Formula  Case  Theory  Restoring force on the magnesium atom at t = 60.93 fs [eV/Å]  Restoring force on the magnesium atom at t = 80.39 fs [eV/Å]  Restoring force on the magnesium atom at t = 106.52 fs [eV/Å]
pristine (100) facet of MgO  recoil ejection of Mg from the surface, kick 50° from the outward normal at a random open azimuth to the Mg atom, which has 5 Mg-O bonds to the surface and lies 0.04 Å below the highest atom, 1.41 nm² cell at 0 K, one trajectory after a recoil of 18.21 eV  r2SCAN molecular dynamics  1.82  0.77  0.31